Compound, Symmetry, System, Theory, Remark, Result
amorphous oxide with a metal composition of In:Ga:Zn = 4:2:3, -, "O atom (bonded to 1 In, 1 Ga and 2 Zn; 2.48 Å from the defect) at an O vacancy holding two H (charge 0; as two H on metals; the missing O was bonded to 2 In and 2 Ga; nearest metals Ga at 1.7 Å, Ga at 2.2 Å, In at 2.4 Å, In at 2.4 Å and Zn at 3.6 Å)", DFT-r2SCAN, such values missed their lab check; a learned potential made the glass, ¹⁷O NMR quadrupolar coupling parameter C_Q 4.34 MHz; quadrupolar asymmetry parameter η_Q 0.22
TiSi₂, "Fddd, No. 70", S trapped at a vacancy of Ti, r²SCAN+rVV10 on rescaled r²SCAN geometries, not checked against measurements, log10 of the vacancy concentration per host atom required to trap 50% of the S at 100 °C -31.9; log10 of the vacancy concentration per host atom required to trap 50% of the S at 400 °C -18.1; log10 of the vacancy concentration per host atom required to trap 50% of the S at 800 °C -11.6
"Mo(110), with half a layer of O in threefold hollows (2×1)", -, "surface Mo atom (bonded to H, O and 10 Mo, and to Si of the adsorbate; 1.1 Å below the adsorbate-free surface's top heavy atom) beside reacted trisilylamine (split into H6NSi3 (on Mo and O) and 3 × H (on Mo)), coverage 0.89 per nm²", RPBE ΔSCF on r²SCAN+rVV10 geometries, "its lab check passed, but had no case like this; other products may be lower", Mo 3d5/2 core-level binding energy relative to E_F (calibrated against one experimental peak) 227.93 eV; binding energy offset of the molybdenum 3d5/2 photoemission peak from the substrate's own peak 0.04 eV
Cu(111) with 1.1 H per nm² on its terrace, -, "etch step *Cu + *H → CuH(g) (the Cu is an adatom, and takes H from the terrace), 0.88 nm² cell", RPBE//r²SCAN+rVV10, not checked against measurements; the product is barely a minimum, reaction energy with the products still adsorbed 0.24 eV; ΔE_des of the gaseous product 1.53 eV
B1-phase ZnO with Mg occupying 66.7% of cation sites, -, "0 GPa, Mg₃₂Zn₁₆O₄₈ quasirandom supercell, single configuration", r²SCAN+rVV10, -, volume/cation 18.73 Å³
short-circuited IrO₂(101)/wz-AlN(0001)/IrO₂(101) heterostructure with each electrode terminated by its O plane, -, "8 cation planes thick, rutile IrO2 strained to fit the film, single domain, polarized from bottom to top, with one N moved from the film's outermost layer into the electrode at the top interface, one per 50 Å², neutral cell, planes counted from the interface that the polarization points away from", r²SCAN+rVV10, not checked against measurements; an electrode reconstructed; the vacancy moved or changed its form; the defect is spread over several sites, out-of-plane polar cation–anion displacement δ_z in cation plane 1 0.98 Å; out-of-plane polar cation–anion displacement δ_z in cation plane 2 0.57 Å; out-of-plane polar cation–anion displacement δ_z in cation plane 3 0.57 Å; out-of-plane polar cation–anion displacement δ_z in cation plane 4 0.57 Å; out-of-plane polar cation–anion displacement δ_z in cation plane 5 0.57 Å; out-of-plane polar cation–anion displacement δ_z in cation plane 6 0.57 Å
trimethylsilyl-passivated SiO₂ (101) surface (α-cristobalite model) with 2.4 ≡Si-O-SiMe3 and 2.4 OH per nm², -, "etch step (*O)Si(CH3)3 + FNO(g) → (*O)SiF(CH3)2 + CH3(NO)(g) (FNO replacing CH3), lateral cell area of 1.63 nm²", HSE06-D3(BJ)//r²SCAN+rVV10, r2SCAN+rVV10 missed its lab check on barriers; a lower path may exist, "activation energy from the adsorbed state 1.50 eV; TS energy relative to separated reactants 1.40 eV; effective barrier including desorption, defined as the largest rise from any state to a later state 1.50 eV"
antipolar Pbca phase of HfO₂ with 6.25% Ti substitution on the cation sublattice, -, "lattice-matched to the polar phase's (111) plane under +3% biaxial strain, own minimum-energy orientation, cation disorder from a single Hf₃₀Ti₂O₆₄ SQS", r²SCAN+rVV10, -, "volume/cation 33.82 Å³; average in-plane normal stress, (σ_1 + σ_2)/2, tension positive 11.9 GPa"
β-Si3N4(0001) with 6.0 NH2 and 6.0 NH per nm², -, "reaction N-H* + Si2Cl6 → N-SiCl3* + SiHCl3 (first ligand exchange; SiCl3 = trichlorosilyl), 1.50 nm² cell", transition-state theory on ωB97M-V//r²SCAN+rVV10, r2SCAN+rVV10 missed its lab check on barriers; a higher saddle may lie on the way; other bonds change too, "log10 of the surface reaction rate constant in s⁻¹, starting from the adsorbed state, at 100 °C -1.8; log10 of the surface reaction rate constant in s⁻¹, starting from the adsorbed state, at 200 °C 1.5; log10 of the surface reaction rate constant in s⁻¹, starting from the adsorbed state, at 300 °C 3.6; log10 of the surface reaction rate constant in s⁻¹, starting from the adsorbed state, at 400 °C 5.1"
monoclinic β-Ga₂O₃ (C2/m) with 2.5% of the Ga atoms replaced by Si (9.5×10²⁰ cm⁻³), -, "periodic supercell, dopant charge state q = 0, site next to 4 O, undoped r2SCAN cell parameters, SOC not included", HSE06 on r²SCAN geometries, not checked against measurements, E_F − E_C 1.060 eV
aqueous-phase ligand exchange [Co(H₂O)₆]²⁺ + C₃H₅O₃⁻ → [Co(C₃H₅O₃)(H₂O)₅]⁺ + H₂O, -, "ligand, in any protonation state: L-lactate", PBE0-D3(BJ)/SMD//B3LYP-D4 with 12 explicit outer waters, the same calculation in ωB97M-V/SMD missed its lab check; the method's mean absolute error on like measurements is 2.2 log units, binding constant expressed as log10 K at 25 °C 4.2
reaction Ru(acac)2(CO)2(g) + 19/2 O2(g) → Ru(s) + 6 CO2(g) + 6 CO(g) + 7 H2O(g), -, acac: acetylacetonate, rev-vdW-DF2, "this method missed its lab check, putting depositions too far uphill", ΔE_rxn (electronic) -32.08 eV; Gibbs free energy of reaction at 200 °C and 1 bar partial pressure of each gas -38.33 eV; Gibbs free energy of reaction at 300 °C and 1 bar partial pressure of each gas -39.57 eV; Gibbs free energy of reaction at 400 °C and 1 bar partial pressure of each gas -40.80 eV
amorphous oxide with a metal composition of In:Ga:Zn = 1:1:2, -, "Ga atom (bonded to 5 O; 2.29 Å from the defect) at interstitial H (charge -1; as a hydroxyl; nearest metals Ga at 2.3 Å, Zn at 2.4 Å, Zn at 2.5 Å, Zn at 2.5 Å and In at 3.1 Å)", DFT-r2SCAN, "not checked against measurements; a learned potential made the glass; it may ionize in a larger cell; metals trap two of the electrons, and in HSE06 such forms are almost never as stable as charge +1; without the cell's charged background, about 0.2 eV higher per unit of positive charge; with the core hole its sign may differ", Ga 1s BE shift (initial state only) vs. mean Ga BE of the defect-free film -0.10 eV; initial-state Ga 1s core-level shift (CLS) from the same atom's binding energy in the pristine structure 0.27 eV
SiC, "P6₃mc, No. 186", "interstitial Ni at the C core of the basal 30° Shockley partial, 4H polytype, Burgers vector 1/3⟨1-100⟩, line along ⟨11-20⟩, glide plane (0001), core structure: glide set, with its core atoms paired along the line, one defect per 12.3 Å of line", HSE06 on r²SCAN geometries, not checked against measurements, "charge transition level ε(+1/0) in the bulk, relative to the VBM 0.70 eV"
amorphous InGaZnO4 of low density (5.53 g/cm³), -, "O atom (of a hydroxyl; neighbours Zn at 1.96 Å (which has 5 O), In at 2.12 Å (4 O); H at 0.967 Å; 0.97 Å from the defect) at interstitial H (charge -1; as a hydroxyl; nearest metals Zn at 2.4 Å, Ga at 2.5 Å, In at 2.5 Å, In at 2.8 Å and Ga at 3.2 Å)", HSE06 ΔSCF on r²SCAN geometries, "a learned potential made the glass; metals trap two of the electrons, and in HSE06 such forms are almost never as stable as charge +1; includes a lasting rearrangement of the glass; without the cell's charged background, about 0.2 eV higher per unit of positive charge", "E_B(O 1s) − ⟨E_B(O 1s, defect-free film)⟩ 1.00 eV"
"monoclinic (P21/c) ZrO2 with Y on 12.5% of the cation sites and compensating vacancies on 3.12% of the O sites, with the dopants clustered on neighbouring sites", -, "stress-free, Zr28Y4O62 cell", DFT (LDA), not checked against measurements; the polar phase is strongly distorted, ΔE relative to the polar Pca2_1 phase -15.7 meV per formula unit
the reaction O2* → 2 O* on Mo/Si-terminated tetragonal MoSi2(110), -, -, optB88-vdW//rev-vdW-DF2, not checked against measurements, ΔE_r (each adsorbed species calculated separately) -4.10 eV
reaction Ni(acac)2* → Ni(acac)* + acac* on Al/Ni-terminated NiAl(110) precovered with 12.2 Al per nm², -, "1.64 nm² cell, acac: acetylacetonate", optB88-vdW//rev-vdW-DF2, "the same calculation in rev-vdW-DF2 missed its lab check on clean surfaces' barriers; the barrier may be far too high, as the path may not begin at the reactant's lowest pose; the saddle has no imaginary mode on a rigid slab; the saddle is mainly another motion than the bond's breaking; it binds differently on the clean surface; the clean surface's value is doubtful", "TS energy shift, covered minus clean surface, gas-referenced -1.30 eV"
amorphous In-Ga-Zn oxide (In:Ga:Zn = 2:1:2), -, "O atom (bonded to 1 Ga and 3 Zn; 3.00 Å from the defect) at an O vacancy holding two H (charge +2; as one H on metal and a hydroxyl; the missing O was bonded to 1 In, 1 Ga and 2 Zn; nearest metals Zn at 1.8 Å, Zn at 2.0 Å, Ga at 2.2 Å, In at 2.9 Å and Zn at 3.3 Å)", DFT-r2SCAN, "not checked against measurements; a learned potential made the glass; without the cell's charged background, about 0.2 eV higher per unit of positive charge; with the core hole its sign may differ", O 1s BE shift (initial state only) vs. mean O BE of the defect-free film 0.38 eV; initial-state O 1s core-level shift (CLS) from the same atom's binding energy in the pristine structure 0.14 eV
gaseous Sr(OH), -, name: hydroxostrontium, ωB97X-D3(BJ), -, zero-point vibrational energy 0.328 eV
CH₃ adsorbed on Al-terminated γ-TiAl(110), -, simulation cell of 1.37 nm² in the surface plane, rev-vdW-DF2, not checked against measurements, average adsorption energy per adsorbate at a coverage of 0.7 nm⁻² (negative if bound) -1.87 eV
amorphous oxide with a metal composition of In:Ga:Zn = 1:3:6, -, "Zn atom (bonded to 4 O; 3.54 Å from the defect) at an O vacancy (charge 0; the missing O was bonded to 2 Ga and 1 Zn; nearest metals Ga at 1.3 Å, Ga at 1.3 Å, Zn at 3.0 Å, Zn at 3.0 Å and Zn at 3.5 Å)", HSE06 on r²SCAN geometries, such values missed their lab check; a learned potential made the glass; includes a lasting rearrangement of the glass, ⁶⁷Zn NQCC (C_Q) 36.3 MHz
Bi₂AuLa, "P4/nmm, No. 129", r2SCAN-optimized geometry, r²SCAN + Boltzmann transport with a constant mean free path, "not checked against measurements; without dispersion, so weakly bound layers or chains may lie too far apart", "transverse ordinary magnetoresistance Δρ/ρ_0 (three-axis mean, B × mean free path = 100 T·nm) 3.3 %; transverse ordinary magnetoresistance Δρ/ρ_0 (three-axis mean, B × mean free path = 1000 T·nm) 83 %; orbital Δρ_∥/ρ_0 averaged over three axes at Bℓ = 100 T·nm 1.5 %; orbital Δρ_∥/ρ_0 averaged over three axes at Bℓ = 1000 T·nm 23 %"
GaAs, -, "F substituting for As, defect charge of 0", DFT-r2SCAN, -, ⟨q_Bader⟩ over 2 Ga atoms at 2.2 Å from the defect centre 0.86 e; ⟨q_Bader⟩ over 2 Ga atoms at 2.5 Å from the defect centre 0.50 e; ⟨q_Bader⟩ over 4 As atoms at 3.7 Å from the defect centre -0.66 e; ⟨q_Bader⟩ over 2 As atoms at 3.8 Å from the defect centre -0.64 e; ⟨q_Bader⟩ over 2 As atoms at 3.9 Å from the defect centre -0.67 e; ⟨q_Bader⟩ over 2 Ga atoms at 4.2 Å from the defect centre 0.67 e